DFT results

crystal & space group & case & theory & result & observed \\
\hline
In2Al3As4Sb & I-4m2, no. 119 & Al_{As}^× (site 1 of 2), 30-atom cell, from the pure elements & MACE-MPA-0+D3(BJ) (machine-learned potential) & energy of formation 2.05 eV & - \\
Li2MgBr4 & Cmmm, no. 65 & Zn_{Mg}, 1 in 8 & HSE06 & computed largest energy gap near the Fermi level 5.334 eV; computed energy separation between the highest filled and lowest empty states 5.334 eV & - \\
ScGa2AlO6(001) slab & C2/c, no. 15 & 10.3 Å film & r2SCAN+rVV10 & E_vac − E_CBM 3.66 eV & - \\
Sn2GeN4 & Imma, no. 74 & - & r2SCAN & effective mass of electrons 0.13 m0 & - \\
ordered Hg0.8Zn0.2S & I-4m2, no. 119 & - & PBEsol & C44 26.88 GPa; Poisson's ratio ν_H in the Hill approximation 0.372; longitudinal acoustic velocity (polycrystalline average) 3.528 km s⁻¹; v_t (polycrystal) 1.595 km s⁻¹; Debye temperature from elastic constants 185.4 K & - \\
CdHgZn2S4 & P-42m & - & WC & computed largest energy gap near the Fermi level 1.009 eV; computed energy separation between the highest filled and lowest empty states 1.009 eV & - \\
Zr4GaGe7 & C2 & Zn substituting for Ga, 1 in 4 & r2SCAN & N(E) within ~0.4 eV of E_F 0.234 states/eV per atom & - \\
marcasite-type RuP2 & Pnnm & - & PBEsol+DMFT & largest lasting magnetic moment of any d shell in the paramagnetic regime 0.044 Bohr magnetons; max. instantaneous d moment 1.385 Bohr magnetons & - \\
Ca2Zn3In & Cm & - & r2SCAN & E_f -0.38 eV atom⁻¹ & - \\
Sc3Co2Pd & P4/mmm & (110) surface, 8.9 Å film & LDA & N(E) within ~0.2 eV of E_F 0.878 states/eV per atom; maximum local spin moment 0.008 Bohr magnetons & - \\
Ga2SnBi2 & I4/mmm & Sb substituting for Bi, 1 in 10 & LDA & substitutional energy 0.06 eV & - \\
TiAl3-type TaPd3 & - & Rh_{Ta}, 1 in 9 & PBEsol & N(E) within ~0.4 eV of E_F 0.476 states/eV per atom & - \\
LiNbO3-type ZnTiO3 & R3c, no. 161 & - & HSE06 & computed largest energy gap near the Fermi level 4.556 eV; computed energy separation between the highest filled and lowest empty states 4.556 eV & ZnTiO3 (R-3): band gap 3.1 eV \\
LiAgSO4(100) slab & I-4, no. 82 & 5.1 Å film & MACE-MPA-0 (machine-learned potential) & surface energy γ 0.30 J/m² & - \\
TiNbAl3Pt3 & Pmm2, no. 25 & - & PET-OMAD-S (machine-learned potential) & VRH shear modulus G 75.55 GPa; Young's modulus E in the Hill approximation 196.7 GPa; largest normal-mode wavenumber at the simulation cell's Brillouin-zone center 345.6 cm⁻¹; Nb2Al3Pt3–Ti2Al3Pt3 mixing energy (Pmmn endmembers as reference) 3.491 meV atom⁻¹; Poisson's ratio ν_H in the Hill approximation 0.302; longitudinal acoustic velocity (polycrystalline average) 4.928 km s⁻¹ & - \\
AuBi2F12 & P-1, no. 2 & - & HSE06+D3(BJ) & computed E_g 0.00 eV & - \\